Ta(Ga) in zinc-blende gallium monophosphide (neutral, 2 unpaired electrons, 1e20 defects/cm³) was studied in r²SCAN + T-matrix and Boltzmann transport (remark: this method missed its lab check; leaves out scattering by the defect's spin or reorientation), where its average defect scattering rate of 0.5 THz phonons from the force-constant difference alone equals 0.0082 ns⁻¹, its average defect scattering rate of 1 THz phonons from the force-constant difference alone equals 0.14 ns⁻¹, its average defect scattering rate of 1.5 THz phonons from the force-constant difference alone equals 0.87 ns⁻¹, its average defect scattering rate of 2 THz phonons from the force-constant difference alone equals 3.7 ns⁻¹ and its average defect scattering rate of 3 THz phonons from the force-constant difference alone equals 25 ns⁻¹.
Interstitial As in MgO (Fm-3m) (charge +3, no free-carrier scattering, 1e20 defects/cm³) was studied in r²SCAN + T-matrix and Boltzmann transport (remark: this method missed its lab check on dopants that give free carriers; the defect's scattering is probably a little low), where its average defect scattering rate of 2 THz phonons from the force-constant difference alone equals 28 ns⁻¹, its average defect scattering rate of 3 THz phonons from the force-constant difference alone equals 170 ns⁻¹, its average defect scattering rate of 4 THz phonons from the force-constant difference alone equals 310 ns⁻¹, its average defect scattering rate of 6 THz phonons from the force-constant difference alone equals 380 ns⁻¹, its average defect scattering rate of 8 THz phonons from the force-constant difference alone equals 300 ns⁻¹ and its average defect scattering rate of 12 THz phonons from the force-constant difference alone equals 360 ns⁻¹.
N on O's site in monoclinic ZrO2 (P21/c) (threefold O site, charge -1, no free-carrier scattering, 1e20 defects/cm³) was studied in PBEsol (partly with r²SCAN force constants) + T-matrix and Boltzmann transport (remark: the same calculation in r2SCAN missed its lab check on dopants that give free carriers; the defect's scattering is probably a little low; the host's anharmonic force constants fit less well than usual), where its average defect scattering rate of 1.5 THz phonons from the force-constant difference alone equals 0.20 ns⁻¹, its average defect scattering rate of 2 THz phonons from the force-constant difference alone equals 0.62 ns⁻¹, its average defect scattering rate of 3 THz phonons from the force-constant difference alone equals 5.5 ns⁻¹, its average defect scattering rate of 4 THz phonons from the force-constant difference alone equals 20 ns⁻¹, its average defect scattering rate of 6 THz phonons from the force-constant difference alone equals 16 ns⁻¹ and its average defect scattering rate of 8 THz phonons from the force-constant difference alone equals 18 ns⁻¹.
Within PBEsol (partly with r²SCAN force constants) + T-matrix and Boltzmann transport, Fe(Zn) in wurtzite zinc monoxide (charge +1, 5 unpaired electrons, no free-carrier scattering, 1e20 defects/cm³) (remark: the same calculation in r2SCAN missed its lab check on dopants that give free carriers; the defect's scattering is probably a little low; leaves out scattering by the defect's spin or reorientation) is found to have an average defect scattering rate of 1.5 THz phonons from the force-constant difference alone of 0.25 ns⁻¹, an average defect scattering rate of 2 THz phonons from the force-constant difference alone of 0.88 ns⁻¹, an average defect scattering rate of 3 THz phonons from the force-constant difference alone of 9.1 ns⁻¹ and an average defect scattering rate of 4 THz phonons from the force-constant difference alone of 13 ns⁻¹.
Fe on Si's site in 3C-SiC (F-43m) (charge -1, 5 unpaired electrons, no free-carrier scattering, 1e20 defects/cm³) was studied in HSE06 (partly with r²SCAN force constants) + T-matrix and Boltzmann transport (remark: the same calculation in r2SCAN missed its lab check on dopants that give free carriers; the defect's scattering is probably a little low; leaves out scattering by the defect's spin or reorientation), where its average defect scattering rate of 2 THz phonons from the force-constant difference alone equals 0.067 ns⁻¹, its average defect scattering rate of 3 THz phonons from the force-constant difference alone equals 0.34 ns⁻¹, its average defect scattering rate of 4 THz phonons from the force-constant difference alone equals 1.1 ns⁻¹, its average defect scattering rate of 6 THz phonons from the force-constant difference alone equals 9.2 ns⁻¹, its average defect scattering rate of 8 THz phonons from the force-constant difference alone equals 68 ns⁻¹ and its average defect scattering rate of 12 THz phonons from the force-constant difference alone equals 47 ns⁻¹.
B(Al) in wurtzite aluminium nitride (P6_3mc) (neutral, 1e20 defects/cm³) was studied in r²SCAN + T-matrix and Boltzmann transport (remark: this method missed its lab check), where its average defect scattering rate of 2 THz phonons from the force-constant difference alone equals 0.038 ns⁻¹, its average defect scattering rate of 3 THz phonons from the force-constant difference alone equals 0.27 ns⁻¹, its average defect scattering rate of 4 THz phonons from the force-constant difference alone equals 1.1 ns⁻¹, its average defect scattering rate of 6 THz phonons from the force-constant difference alone equals 8.7 ns⁻¹, its average defect scattering rate of 8 THz phonons from the force-constant difference alone equals 49 ns⁻¹ and its average defect scattering rate of 12 THz phonons from the force-constant difference alone equals 52 ns⁻¹.
Mg(Ge) in zinc-blende GeSi (ordered model, charge -2, no free-carrier scattering, 1e20 defects/cm³) was studied in HSE06 (partly with r²SCAN force constants) + T-matrix and Boltzmann transport (remark: the same calculation in r2SCAN missed its lab check on dopants that give free carriers; the change in the bonds probably reaches beyond the atoms calculated; the real, disordered material conducts heat much less well), where its average defect scattering rate of 0.5 THz phonons from the force-constant difference alone equals 0.027 ns⁻¹, its average defect scattering rate of 1 THz phonons from the force-constant difference alone equals 0.46 ns⁻¹, its average defect scattering rate of 1.5 THz phonons from the force-constant difference alone equals 3.2 ns⁻¹, its average defect scattering rate of 2 THz phonons from the force-constant difference alone equals 42 ns⁻¹, its average defect scattering rate of 3 THz phonons from the force-constant difference alone equals 120 ns⁻¹ and its average defect scattering rate of 4 THz phonons from the force-constant difference alone equals 78 ns⁻¹.
Ge(C) in cubic diamond (carbon) (neutral, 1e20 defects/cm³) was studied in PBEsol (partly with r²SCAN force constants) + T-matrix and Boltzmann transport (remark: the same calculation in r2SCAN missed its lab check), where its average defect scattering rate of 4 THz phonons from the force-constant difference alone equals 0.077 ns⁻¹, its average defect scattering rate of 6 THz phonons from the force-constant difference alone equals 0.41 ns⁻¹, its average defect scattering rate of 8 THz phonons from the force-constant difference alone equals 1.5 ns⁻¹, its average defect scattering rate of 12 THz phonons from the force-constant difference alone equals 11 ns⁻¹, its average defect scattering rate of 16 THz phonons from the force-constant difference alone equals 85 ns⁻¹ and its average defect scattering rate of 24 THz phonons from the force-constant difference alone equals 62 ns⁻¹.